Calculations on La2GeS (P4/mmm, no. 123) with r2SCAN+rVV10 yield a formation energy from the elements of -1.8 eV per atom.
With r2SCAN+U+rVV10, we obtain for MnHg2F6 (P-1, no. 2) a formation energy from the elements of -2.0 eV per atom.
With r²SCAN, we obtain for WNbZrN5 (P4/mmm, no. 123) a formation energy from the elements of -1.0 eV per atom.
With r2SCAN+rVV10, we obtain for Mo2ZrO7 (P2_1/c, no. 14) a formation energy from the elements of -2.6 eV per atom.
With r2SCAN+rVV10, we obtain for Au2CuGeP2 (P2_1/c, no. 14) a formation energy from the elements of -0.1 eV per atom.
With r2SCAN+rVV10, we obtain for GeC (P-3, no. 147) a formation energy from the elements of 0.1 eV per atom.
With r²SCAN, we obtain for Co3In (P4/nmm) a formation energy from the elements of 0.1 eV per atom.
Calculations on Zr (Fm-3m) with r²SCAN yield a formation energy from the elements of 0.1 eV per atom.
Calculations on Pt3Ge5 (Pmn2_1, no. 31) with r²SCAN yield a formation energy from the elements of -0.4 eV per atom.
With r²SCAN, we obtain for NiLaB (Pbca, no. 61) a formation energy from the elements of -0.4 eV per atom.
With r²SCAN, we obtain for AuMoN (C2/m) a formation energy from the elements of -0.3 eV per atom.
With r²SCAN, we obtain for Sn3Ta2Hf (P2_12_12_1, no. 19) a formation energy from the elements of -0.1 eV per atom.
Calculations on ScMgNaTe3 (R3m, no. 160) with r2SCAN+rVV10 yield a formation energy from the elements of -1.2 eV per atom.
With r²SCAN, we obtain for LuEr2C2 (P3m1, no. 156) a formation energy from the elements of -0.5 eV per atom.
With r²SCAN, we obtain for RuRhBiO6 (P312, no. 149) a formation energy from the elements of -1.1 eV per atom.
With r2SCAN+U+rVV10, we obtain for Co2ClF3 (P4_2/m, no. 84) a formation energy from the elements of -2.0 eV per atom.
Calculations on AlAuSi2 (C2/m, no. 12) with r²SCAN yield a formation energy from the elements of -0.2 eV per atom.
With r2SCAN+rVV10, we obtain for AlZnPO (P1, no. 1) (nonmagnetic calculation) a formation energy from the elements of -1.5 eV per atom.
With r²SCAN, we obtain for TaZrInN4 (C2/m, no. 12) a formation energy from the elements of -1.1 eV per atom.
Calculations on Nb3YC3 (P1, no. 1) with r²SCAN yield a formation energy from the elements of -0.6 eV per atom.
Calculations on Ti2ZnGeS6 (Pm, no. 6) with r2SCAN+rVV10 yield a formation energy from the elements of -1.1 eV per atom.
Calculations on AgMo6C (P4mm, no. 99) with r²SCAN yield a formation energy from the elements of 0.1 eV per atom.
Calculations on ThTe2 (P4/n, no. 85) with r2SCAN+rVV10 yield a formation energy from the elements of -1.4 eV per atom.
Calculations on YGaO3 (C2/c) with r²SCAN yield a formation energy from the elements of -3.0 eV per atom.
Calculations on Sn3Hf5Ba (Pbcm, no. 57) with r²SCAN yield a formation energy from the elements of -0.3 eV per atom.
With r2SCAN+rVV10, we obtain for SnBa3O (P6_3/mmc, no. 194) a formation energy from the elements of -1.6 eV per atom.
Calculations on PtCuSe2 (P3m1, no. 156) with r2SCAN+rVV10 yield a formation energy from the elements of -0.1 eV per atom.
With r²SCAN, we obtain for VCdCaO3Te (P1, no. 1) a formation energy from the elements of -2.2 eV per atom.
Calculations on ZrLa3N4 (R-3m, no. 166) with r²SCAN yield a formation energy from the elements of -1.6 eV per atom.
Calculations on BaZrSnO5 (Cm) with r²SCAN yield a formation energy from the elements of -2.9 eV per atom.
With r2SCAN+rVV10, we obtain for La2MgSnTe6 (Pmm2) a formation energy from the elements of -1.2 eV per atom.
Calculations on Ge3Se7 (Cc, no. 9) with r²SCAN yield a formation energy from the elements of -0.3 eV per atom.